DFT results

| Compound | Symmetry | System | observed | Method | Refractive index at 589 nm including excitonic effects |
|---|---|---|---|---|---|
| LaLuAl2O6 | P-3m1, no. 164 | at 15 GPa | - | HSE06+BSE | 2.003 |
| MgB2GeN4 | I-42m, no. 121 | - | - | HSE06+BSE | 2.336 |
| orthorhombic beryllium silicon nitride | Pna21, no. 33 | -1.5% biaxial strain in the (010) plane, other dimensions held | - | HSE06+BSE | 2.139 |
| LiLuO2 | I41/amd | - | - | HSE06+BSE | 1.984 |
| MgAl2GeO6 | P-3m1, no. 164 | -2.4% biaxial strain in the (0001) plane | - | G0W0+BSE | 1.682 |
| titanite-type CaGe2O5 | C2/c, no. 15 | +5.4% shear strain between [100] and [010] | - | HSE06+BSE | 1.949 |
| Ba2HfO4 | I4/mmm, no. 139 | at 15 GPa | - | HSE06+BSE | 2.164 |
| MgGe2O5 | Cmcm | - | - | HSE06+BSE | 1.920 |
| high-temperature barium metasilicate | - | -2.4% biaxial strain in the (100) plane | unstrained BaSiO3 (P212121): refractive index 1.67 | HSE06+BSE | 1.793 |
| ytterbium oxysulfide | P-3m1, no. 164 | - | - | HSE06+BSE | 2.326 |
| Mg2ScSbN4 | Pmn21, no. 31 | - | - | G0W0+BSE | 2.432 |
| zinc metagermanate ilmenite | - | - | - | HSE06+BSE | 1.990 |